crystal & symmetry & system & theory & remark & result \\
\hline
monoclinic NbW4S10 & Cm, #8 & 2D form, 1-layer & r2SCAN & - & electronic density of states near the Fermi level (within about 0.2 eV) 0.236 states/eV per atom \\
Ruddlesden-Popper Ba2ZrO4 & - & vanadium dopant on a Zr site, 1-in-5 replacement & r2SCAN+D3(BJ) & - & total spin moment ms of the cell 1 μ_B; largest atomic spin magnetic moment 0.835 μ_B \\
AgBiSTe & P4/nmm & - & PBEsol & - & electronic density of states near the Fermi level (within about 0.4 eV) 0.238 states/eV per atom \\
hexagonal IrB & P6_3/mmc, #194 & neutral H interstitial defect, calculated in a cell of 32 atoms & HSE06 & - & electronic density of states near the Fermi level (within about 0.4 eV) 0.117 states/eV per atom \\
SnSi5CGe5 & Pmm2 & - & r2SCAN & - & electronic density of states near the Fermi level (within about 0.4 eV) 0.103 states/eV per atom \\
monoclinic Tl2HSBr & P2_1/m, #11 & (100) surface plane, t_film = 12.0 Å & r2SCAN & - & ionization potential (IP) 5.15 eV \\
hexagonal Zr5Sn3S & P6_3/mcm, #193 & neutral Zr vacancy (17-fold site), calculated in a cell of 36 atoms & HSE06 & - & electronic density of states near the Fermi level (within about 0.4 eV) 0.378 states/eV per atom \\
KScSeTe & R3m & - & HSE06 & - & ΔEf -1.63 eV atom⁻¹ \\
orthorhombic Au3Ag2In & Pmmn, #59 & - & r2SCAN & - & electronic density of states near the Fermi level (within about 0.4 eV) 0.265 states/eV per atom \\
orthorhombic Nb3GaC & Cmcm, #63 & - & r2SCAN & - & a-axis length 3.289 Å; length of lattice vector b 10.73 Å; cell parameter along the c axis 8.423 Å \\
tetragonal CoPt2Pd & P4/mmm, #123 & - & PBEsol & - & mean atomic volume 13.9 Å^3/atom \\
monoclinic PtTa2Te2Se4 & C2/m, #12 & - & HSE06 & - & electronic density of states near the Fermi level (within about 0.4 eV) 0.137 states/eV per atom \\
trigonal Sr2Mg6Zn3 & P31m, #157 & neutral Sr vacancy, 33-atom supercell, referenced to the pure elements & HSE06 & doubtful: it includes the strain energy of another functional's geometry & defect formation enthalpy ΔHf 2.56 eV \\
monoclinic Ca8RhAg2 & C2/m, #12 & - & r2SCAN & - & mean atomic volume 30.7 Å^3/atom \\
orthorhombic Al2InGaP3Sb & Amm2, #38 & - & r2SCAN+rVV10+SOC & doubtful & average electron effective mass 0.22 mₑ \\
rhombohedral SrTl2S2 & R-3m, #166 & - & DD-r2SCANH & - & computed band gap 2.44 eV \\